Simulation summary

[PBEsol] Al2NiRu (P4/mmm), ε_biax = +1.6% in the (001) plane, all other strains zero: lowest optical-branch frequency at the BZ center (negative for an imaginary mode) = 156.8 cm-1
[PET-OMat-S (machine-learned potential)] NiAs-type NiTe: lowest optical-branch frequency at the BZ center (negative for an imaginary mode) = 96.95 cm-1
[PET-OMat-S (machine-learned potential)] AlGa3In2P6 (Cm): lowest optical-branch frequency at the BZ center (negative for an imaginary mode) = 53.76 cm-1
[EAM (force field)] CoAg (P2/m): lowest optical-branch frequency at the BZ center (negative for an imaginary mode) = 32.92 cm-1
[r2SCAN] Th3Ge2 (P4/mbm), -2.25% biaxial strain in the (001) plane: lowest optical-branch frequency at the BZ center (negative for an imaginary mode) = 62.11 cm-1
[MACE-MPA-0 (machine-learned potential)] Au4GaAl7 (R3m): lowest optical-branch frequency at the BZ center (negative for an imaginary mode) = 39.94 cm-1
[PET-MAD-S 1.6 (machine-learned potential)] GaAlBN3 (P3m1), at 10 GPa: lowest optical-branch frequency at the BZ center (negative for an imaginary mode) = 147.5 cm-1
[r2SCAN] hcp Rh (P63/mmc), 1.5 GPa: lowest optical-branch frequency at the BZ center (negative for an imaginary mode) = 154.0 cm-1